DFT results

a 4-atom Re cluster on bare GaN(10-10), lowest form found, unreacted with the surface by DFT (PBEsol) (remark: the same calculation in r2SCAN+rVV10 missed its lab check; rests on an intact structure that is metastable against reacting with the surface) → energy released per atom when isolated adatoms aggregate into the cluster (positive if exothermic) 1.76 eV, detachment energy of one atom to an isolated adatom 2.82 eV, dissociation energy into adsorbed 2-atom and 2-atom clusters 2.58 eV
non-crystalline In–Ga–Zn oxide with [In]:[Ga]:[Zn] = 5:1:3, O atom (bonded to 1 In, 1 Ga and 2 Zn; 2.81 Å from the defect) at an O vacancy holding one H (charge -1; as H on metal; the missing O was bonded to 2 In, 1 Ga and 1 Zn; nearest metals Ga at 1.8 Å, In at 2.1 Å, In at 2.2 Å, Zn at 2.2 Å and In at 3.5 Å) by LAK on r2SCAN geometries (remark: such values missed their lab check; a learned potential made the glass; it may ionize in a larger cell; metals trap two of the electrons, and in HSE06 such forms are almost never as stable as charge +1) → ¹⁷O C_Q -3.33 MHz
substitutional Sn on an Zn site near the amorphous Al2O3/amorphous InGaZn4O7 interface, z = 1.4 Å into a-InGaZn4O7 (z = 0 at interface 2), bonding neighbors: 4 O by DFT (r2SCAN) (remark: one site in one model; one charge is only metastable; the glass itself may hold the carrier; includes a wider rearrangement of the stack; not converged with the cell's size; the same calculation in HSE06 missed its lab check) → thermodynamic transition level ε(+2/+1) relative to the valence band maximum of amorphous InGaZn4O7 1.54 eV
a-Si:H supercell of composition H12Si108 (hydrogen atomic fraction 10%), reaction Si-H + H2S → Si-SH + H2 of one molecule with one Si-H bond, d(Si–H) = 1.5 Å, site selected for a low-lying TS, Si attacked (1 H + 3 Si), H leaving (bonded to 1 Si) by rev-vdW-DF2 on r2SCAN+rVV10 geometries (remark: barely checked against measurements; a learned potential made the glass; other bonds change too; probably about 0.2 eV too low, to judge by coupled cluster on molecules; the highest of 3 saddles; includes the molecule's move from another atom, where it may react more easily; a higher saddle may lie on the way; the gap nearly closes, so one determinant may be unreliable) → reaction barrier measured from the molecule's most stable state beside the bond 0.73 eV
fluorinated beta-Ga2O3(010), 11.6 F/nm², reaction Ga(NH2)* + F* + NH3(g) → Ga(NH2)2* + HF(g) at a top Ga atom (originally bonded to 3 F and 2 O), 1.37 nm² surface cell by ωB97M-V//r2SCAN+rVV10 (remark: not checked against measurements; the surface is metastable, as it has a lower form) → energy change on ligand uptake -0.10 eV
post-abstraction complex for WOF4 + GeH3 → WOF3 + GeH3F (gas phase), doublet state by r2SCAN-D4//ωB97X-D3(BJ) (remark: not checked against measurements; strong spin-orbit coupling is left out) → H(298 K) − ΣH(free reactants, 298 K) -40.0 kJ/mol
planar-constrained hexagonal h-AlN doped with Zr on 6.25% of cation sites and charge-balanced by 2.08% cation vacancies, epitaxially strained to the (0001) plane of the wurtzite phase at +2% biaxial strain, single Al44Zr3N48 SQS by DFT (PBEsol) (remark: not checked against measurements) → a-axis lattice constant 3.221 Å, c-axis lattice constant 4.333 Å
bare, unpassivated (111) Cu2O, surface O atom (bonded to H and 3 Cu; donating an H bond to O; 0.4 Å below the adsorbate-free surface's top heavy atom) beside reacted 2,2,6,6-tetramethyl-3,5-heptanedione (enol) (split into C11H19O2 (on Cu) and H (on O)), at a coverage of 0.81/nm² by PBEsol ΔSCF on r2SCAN+rVV10 geometries (remark: its lab check passed, but had no case like this; another termination may be more stable; the surface is metastable, as it has a lower form; includes a rearrangement of the slab; other products may be lower) → E_B(O 1s) (adsorbate-free surface E_vac = 0, calibrated to one experimental line) 537.76 eV, binding energy offset of the oxygen 1s photoemission peak from the substrate's own peak 1.75 eV